DFT results

When a sheet of ordered PtPdSe₂Te₁.₅S₀.₅ is calculated with r2SCAN, the mean electron mass is 0.85 m_e.

We ran LDA on a sheet of Mo2S2SeTe (Cm) (2 layers) (remark: doubtful) and found that its mean electron mass is 1.11 m_e.

When K₂MgH₂F₂ (I4/mmm, tetragonal) is calculated with PBEsol, the mean electron mass is 0.68 m_e.

We ran PBE+D4 on In₄Ga₂TeSe₅ (Cm, monoclinic) and found that its mean electron mass is 0.08 m_e.

We ran PBE+D3 on Bi₃SbSe₂STe₃ (Cm, monoclinic) and found that its mean electron mass is 0.17 m_e.

We ran PBEsol on Zn6S2Se3Te (Pm) and found that its mean electron mass is 0.11 m_e.

We ran LDA on Sn2SiGeS4Se4 (C2) and found that its mean electron mass is 0.27 m_e.

We ran PBEsol on SnSiO4 (P21) and found that its mean electron mass is 0.53 m_e.